Simulation summary

| Formula | Case | Method | Remark | QCC C_Q for Zn-67 [MHz] |
|---|---|---|---|---|
| Ga-Zn-O in the amorphous phase (Ga:Zn at. ratio 1:2) | Zn atom (bonded to 4 O; 3.07 Å from the defect) at an O vacancy (charge +2; the missing O was bonded to 1 Ga and 2 Zn; nearest metals Zn at 1.7 Å, Ga at 2.6 Å, Zn at 3.1 Å, Zn at 3.2 Å and Ga at 3.3 Å) | HSE06 on r²SCAN geometries | such values missed their lab check; a learned potential made the glass | 18.2 |